{"formula": "Mg5Ni2O8", "sg": "P-1", "xc": "r2SCAN+U", "computed VBM–CBM gap [eV]": 0.40}
{"formula": "Ba4Mn3O9", "sg": "Imm2", "xc": "r2SCAN+U", "net spin moment [μ_B/atom]": 0.00}
{"formula": "CsLiHfSe2S", "sg": "Cmcm", "xc": "r²SCAN", "net spin moment [μ_B/atom]": 0.00}
{"formula": "strontium diiodide", "sg": "Pnma", "xc": "HSE", "computed lowest direct bandgap [eV]": 4.77}
{"formula": "GeNa3O3Rb", "sg": "P21", "xc": "r²SCAN", "mean atomic volume [A^3/atom]": 19.6}
{"formula": "δ-ferrous selenide", "observed": "formation enthalpy -75 kJ/mol (NiAs type, 298 K)", "xc": "r2SCAN+rVV10", "heat of formation [eV per atom]": -0.27}
{"formula": "copper indium selenophosphate", "sg": "P31c", "xc": "r²SCAN", "heat of formation [eV per atom]": -0.31}
{"formula": "Ge4La2Mn", "sg": "Amm2", "xc": "r²SCAN", "ρ [g/cc]": 6.45, "energy above the convex hull of competing phases [meV atom⁻¹]": 44, "E_coh per atom [eV per atom]": 4.48, "density of states at the Fermi energy [per eV per atom]": 0.37}
{"formula": "Sc2Te4Zn", "sg": "Fd-3m", "xc": "HSE06 with spin-orbit coupling", "spin–orbit lowering of the HSE06 gap Eg [eV]": 0.19}
{"formula": "AlC2KO6", "sg": "R-3", "xc": "HSE", "computed VBM–CBM gap [eV]": 6.78}
{"formula": "NiMnO(AsO4)", "sg": "C2/c", "xc": "r2SCAN+U", "site magnetic moment (max.) [Bohr magnetons]": 3.42, "magnetization [T]": 0.25, "energy advantage of parallel spin alignment over the best alternative arrangement [meV per magnetic atom]": -8.4}
{"formula": "silver chloroplatinate", "sg": "R-3", "xc": "r2SCAN+rVV10", "net spin moment [μ_B/atom]": 0.00}